Simulation summary

[r²SCAN] Cu2V (I4/mmm, No. 139), (1 0 1)-oriented surface, 9.8 Å thick layer: near-Fermi-level density of states (DOS, window half-width ≈ 0.2 eV) = 0.903 states/eV per atom
[HSE06] orthorhombic GePd, (1 1 0)-oriented surface, 9.1 Å thick layer: near-Fermi-level density of states (DOS, window half-width ≈ 0.2 eV) = 0.252 states/eV per atom
[HSE06] Au2Ag12In5 (C2/m), (100) surface, 13.1 Å film: near-Fermi-level density of states (DOS, window half-width ≈ 0.2 eV) = 0.299 states/eV per atom
[r²SCAN] MgRh2, (10-10) thin film, around 13 angstroms thick, outermost magnesium swapped out for cadmium: near-Fermi-level density of states (DOS, window half-width ≈ 0.2 eV) = 0.819 states/eV per atom
[PBEsol] B4HfTa (P6/mmm, No. 191), (11-20)-oriented surface, 6.2 Å thick layer: near-Fermi-level density of states (DOS, window half-width ≈ 0.2 eV) = 0.308 states/eV per atom
[HSE06] Mn2Rh3Sb (P-3m1, No. 164), (11-20)-oriented surface, 8.7 Å thick layer: near-Fermi-level density of states (DOS, window half-width ≈ 0.2 eV) = 0.311 states/eV per atom, near-EF spin polarization = -5.92 %, highest spin moment of any atom = 4.432 μ_B
[r²SCAN] Ti5WMn4 (P4/mmm), (110) surface, 6.3 Å film (remark: doubtful): near-Fermi-level density of states (DOS, window half-width ≈ 0.2 eV) = 0.975 states/eV per atom, near-EF spin polarization = -19.81 %, highest spin moment of any atom = 3.255 μ_B
[PBEsol] Co3Ga4 (R-3m), (0001) surface, 6.4 Å film: near-Fermi-level density of states (DOS, window half-width ≈ 0.2 eV) = 0.629 states/eV per atom
[HSE12s] Sc5SiTe4 (I4/m, No. 87): near-Fermi-level density of states (DOS, window half-width ≈ 0.2 eV) = 0.512 states/eV per atom
[PBEsol] AlCuZr (P-62m, No. 189), (10-10)-oriented surface, 5.7 Å thick layer: near-Fermi-level density of states (DOS, window half-width ≈ 0.2 eV) = 1.104 states/eV per atom
[vdW-DF-cx] AlMo2Ti (F-43m, No. 216), (1 1 0)-oriented surface, 8.8 Å thick layer: near-Fermi-level density of states (DOS, window half-width ≈ 0.2 eV) = 0.747 states/eV per atom
[PBEsol] α-NiS (P63/mmc, No. 194): near-Fermi-level density of states (DOS, window half-width ≈ 0.2 eV) = 0.626 states/eV per atom
[HSE06] MgZr (P4/nmm, No. 129), (1 0 1)-oriented surface, 8.7 Å thick layer: near-Fermi-level density of states (DOS, window half-width ≈ 0.2 eV) = 0.760 states/eV per atom
[AM05] Ba3Rh (Cmcm, No. 63), (1 1 0)-oriented surface, 12.2 Å thick layer: near-Fermi-level density of states (DOS, window half-width ≈ 0.2 eV) = 0.798 states/eV per atom
[HSE06] Bi2CTi6 (I4/mmm, No. 139), (1 0 1)-oriented surface, 19.4 Å thick layer (remark: doubtful: the average over energy may be far from the value at the Fermi level itself, and can even change the other way): near-Fermi-level density of states (DOS, window half-width ≈ 0.2 eV) = 0.565 states/eV per atom
[mBEEF] Ir2PdSi2 (P4/mbm, No. 127), (1 0 0)-oriented surface, 14.0 Å thick layer: near-Fermi-level density of states (DOS, window half-width ≈ 0.2 eV) = 0.417 states/eV per atom